hydroxylated wurtzite ZnO(0001), with 5.6 bridging OH per nm², surface O atom (bonded to 2 Zn, and to Zn of the adsorbate; 0.2 Å above the adsorbate-free surface's top heavy atom) beside the adsorbed product of the step O-ZnEt* + H2O → O-Zn(OH)* + C2H6 (earlier: ZnEt2 binds at O-H and loses Et as C2H6), coverage 0.92 per nm² / r²SCAN+rVV10 (remark: the slab has an unscreened polarization field; the product may have lower forms) / shortest O–Zn bond: 2.03 Å / d_max(O–Zn): 2.04 Å / O–Zn bond length to the adsorbate: 1.85 Å